Simulation summary

With CCSD(T)//ωB97X-D3(BJ), we obtain for gas-phase negative ion formation via e⁻ + LuF₂ → LuF + F⁻ (remark: not checked against measurements) a thermodynamic threshold energy at 0 K of 2.37 eV.
Calculations on the gas-phase dissociative ionization e⁻ + Te(NH2)(NEtMe) → Te(NEtMe)⁺ + NH2 + 2 e⁻ with B2GP-PLYP-D3(BJ)//ωB97X-D3(BJ) (remark: not checked against measurements; a ground state's spin is unsure) yield a thermodynamic threshold energy at 0 K of 9.45 eV.
With r2SCAN-D4//ωB97X-D3(BJ), we obtain for the dipolar dissociation (DD) channel e⁻ + TaCl₄I → I⁻ + [TaCl₄]⁺ + e⁻ (gas phase) (remark: not checked against measurements) a thermodynamic threshold energy at 0 K of 6.29 eV.
Calculations on the dipolar dissociation (DD) channel e⁻ + MoOF → O⁻ + [MoF]⁺ + e⁻ (gas phase) with r2SCAN-D4//ωB97X-D3(BJ) (remark: not checked against measurements) yield a thermodynamic threshold energy at 0 K of 13.29 eV.
Calculations on the gas-phase ion-pair formation e⁻ + c-Si5H10 → H9Si5⁺ (SMILES [SiH]1[SiH2][SiH2][SiH2][SiH2]1) + H⁻ + e⁻ (parent molecule: cyclopentasilane) with PBE0-D3(BJ)//ωB97X-D3(BJ) (remark: not checked against measurements) yield a thermodynamic threshold energy at 0 K of 9.62 eV.
Calculations on the gas-phase ion-pair formation e⁻ + SnMe2Br2 → SnMeBr2⁻ + CH3⁺ + e⁻ with r2SCAN-D4//ωB97X-D3(BJ) (remark: not checked against measurements) yield a thermodynamic threshold energy at 0 K of 9.64 eV.
Calculations on the gas-phase dissociative electron attachment e⁻ + Ti(CH2SiMe3)Cl3 → Ti(CH2SiMe3)Cl2 + Cl⁻ with PBE0-D3(BJ)//ωB97X-D3(BJ) (remark: not checked against measurements) yield a thermodynamic threshold energy at 0 K of 0.66 eV.
Calculations on the gas-phase dissociative ionization e⁻ + CH2C≡CH → CHCCH⁺ + H + 2 e⁻ (parent molecule: propargyl radical) with B2GP-PLYP-D3(BJ)//ωB97X-D3(BJ) (remark: not checked against measurements) yield a thermodynamic threshold energy at 0 K of 12.97 eV.